Computed values

r²SCAN predicts that neutral Clᵢ in Cs₂RhF₄Cl₂ in I4/mmm (36-atom host supercell) has a net spin magnetisation per cell of 3 μB and a maximum atom-resolved spin moment of 0.648 μB.

optB88-vdW predicts that neutral Fᵢ in KNa₂P in Pmmn (32-atom host supercell) (remark: doubtful) has a net spin magnetisation per cell of 0.001 μB and a maximum atom-resolved spin moment of 0.001 μB.